Calculated properties

[DFT-r2SCAN] CsLiCu2Br4 (I222), neutral Cs interstitial, 32-atom cell: largest shift of a host atom = 0.560 Å